Computed values

- MnPdP (#129), double counting: fixed, kelvin: 600: PBEsol+DMFT at 600 K with a fixed double counting, paramagnetic DMFT spectral gap in the paramagnetic state 0.0 eV, maximum persistent local moment μ_loc (one Cartesian component, paramagnetic DMFT) 1.7 Bohr magnetons, maximum instantaneous local moment along a single axis (DMFT) 2.45 Bohr magnetons
- LuHfFe4 (#216), double counting: fixed, kelvin: 600: PBEsol+DMFT at 600 K with a fixed double counting, paramagnetic DMFT spectral gap in the paramagnetic state 0.0 eV, correlation-induced mass enhancement calculated with DMFT 2.4, Sommerfeld parameter γ per f.u. in dynamical mean-field theory (DMFT) 48.7 mJ/(mol K²), maximum persistent local moment μ_loc (one Cartesian component, paramagnetic DMFT) 1.1 Bohr magnetons, maximum instantaneous local moment along a single axis (DMFT) 2.08 Bohr magnetons